Within r2SCAN ΔSCF on r2SCAN+rVV10 geometries, an O atom (in C4H13N2O3Si; bonded to O and C) of the adsorbed product of the step O-SiH(NMe2)2* + O3 → O-SiH(NMe2)(NMeCH2-OOOH)* (earlier: SiH(NMe2)3 binds at O-H and loses NMe2 as HNMe2) on α-cristobalite SiO2(101) with 4.9 single silanols per nm² (coverage 0.61 per nm²) (remark: not checked against measurements; the product may have lower forms) is found to have an O 1s core-level shift in the initial-state approximation (referenced to O bonded to O in gas-phase O3) of -1.07 eV.
An O atom (neighbours In at 2.13 Å (which has 6 O), In at 2.17 Å (5 O), In at 2.27 Å (6 O), In at 2.27 Å (6 O)) in indium zinc oxide (amorphous, 1 In per 2 Zn) (quenched structure 3, no defects, broadening of 1 eV, energy axis shifted so the ZnO peak matches experiment) was studied in r2SCAN with half a core hole (remark: not checked against measurements; a learned potential made the glass), where its O K-edge absorption cross section at the 1st of 2 peaks equals 1.13 Mb and its σ_peak (O K-edge, 2nd of 2 peaks) equals 1.24 Mb.
Within PBEsol (partly with r2SCAN force constants) + T-matrix and Boltzmann transport, the Ca(Zn) defect in ZnInGaO4 in R3m, rhombohedral (charge-neutral defect, ordered configuration, averaged over crystal directions) (remark: the same calculation in r2SCAN missed its lab check; the real, disordered material conducts heat much less well) is found to have a defect concentration giving ΔκL/κL,0 = −10% at 300 K of 1e+20 per cm³.
the elementary step Ir(1,5-cyclooctadiene)(cyclopentadienyl)* + O* → Ir(cyclo[CCH2CH2CHCHCH2CH2CH])(cyclopentadienyl)* + OH* over Ir(100) (cod: 1,5-cyclooctadiene) was studied in optB88-vdW//rev-vdW-DF2 (remark: this method puts whole depositions too far uphill; an adsorbate's ring lies on the surface, and has nearly left its metal), where its reaction energy with each species adsorbed separately equals -3.23 eV.
Within DFT-PBEsol, the band of the C-O stretch of O bonded to C and Ir (mixed with the C-C stretch of CH bonded to two C; the higher in wavenumber of 2 such; 2 modes per cell) at the reacting site after the step Si-H* + Ir(acac)3 → Si-Ir(acac)2* + Hacac on Si(100)-(2×1), with one H on each dimer atom (1.2 nm² cell) (remark: the product may have lower forms) is found to have an intensity-weighted centroid of the harmonic frequencies of 1539 cm⁻¹.
Within DFT (r2SCAN), F on O's site in amorphous In-Ga oxide (In:Ga = 2:1) (charge +1, as a fluoride ion, with F bonded to In at 2.14 Å, In at 2.19 Å) (remark: a learned potential made the glass; it settled at another place or with other bonds) is found to have a maximum harmonic wavenumber ν̃_max of the defect atoms, host held fixed of 354 cm⁻¹ and a QTAIM charge of that F atom of -0.78 e.
An O atom (bonded to 4 Zn; 2.77 Å from the defect) at an O vacancy (charge 0; the missing O was bonded to 4 Zn; nearest metals Zn at 1.6 Å, Zn at 1.7 Å, Zn at 1.9 Å, Zn at 2.4 Å and Zn at 3.1 Å) in gallium zinc oxide (amorphous, 1 Ga per 5 Zn) was studied in HSE06 on r2SCAN geometries (remark: such values missed their lab check; a learned potential made the glass), where its ¹⁷O quadrupole coupling C_Q (eQV_zz/h) equals -2.74 MHz.
the first intermediate in the aqueous cleavage of the W-O bond of WO2(OH)-OWO2OH (a cluster model of WO3) by HF2⁻ with NH4⁺ (3 further explicit waters, etchant at 1 mol/L, its parts already together, a path on which the metal first binds the new group; at this point: with the bond whole and a new group other than water on the metal) was studied in ωB97M-V/SMD//B3LYP-D4, where its W-O WBO (bond to leaving group) equals 0.86 and its new-bond W–F Wiberg index equals 0.57.